Compound, Space group, Case, Functional, Remark, Substitution energy E_sub [eV]
trigonal N3Ti2Zr, P-3m1, "bismuth atom occupying a zirconium lattice site, substitution level 1/4", vdW-DF2, doubtful: it includes the strain energy of another functional's geometry, 8.08
rhombohedral Pb2STe, R-3m, "selenium atom occupying a sulfur lattice site, -1.5% equibiaxial strain in (0001) ∥ cubic {111}, replacing 1 in every 7", MACE-MPA-0 (machine-learned potential), -, -0.08
cubic C3GeSi4, P-43m, "nitrogen atom occupying a germanium lattice site, substitution level 1/4", DFT-PBEsol, doubtful: it includes the strain energy of another functional's geometry, -4.77
trigonal GaGe2SbTe5, P3m1, "mercury atom occupying an antimony lattice site, substitution level 1/4", rev-vdW-DF2, -, 0.37